First-principles data

| formula | symmetry | functional | result |
|---|---|---|---|
| ZnUSbO6 | P-31c | r2SCAN+U | number of electrons in occupied 3d states per Zn atom 9.9; occupied Zn 3d band center relative to the valence band maximum -4.60 eV; number of electrons in occupied 6d states per U atom 1.5; occupied U 6d band center relative to the valence band maximum -3.87 eV; number of electrons in occupied 5f states per U atom 2.5; occupied U 5f band center relative to the valence band maximum -1.32 eV |
| PdAs | P6_3/mmc | DFT (r2SCAN) | number of electrons in occupied 4d states per Pd atom 9.1; EF-referenced center of mass of the occupied Pd 4d partial DOS -3.70 eV; number of electrons in occupied 4s states per As atom 1.7; EF-referenced center of mass of the occupied As 4s partial DOS -11.36 eV; number of electrons in occupied 4p states per As atom 3.4; EF-referenced center of mass of the occupied As 4p partial DOS -3.89 eV |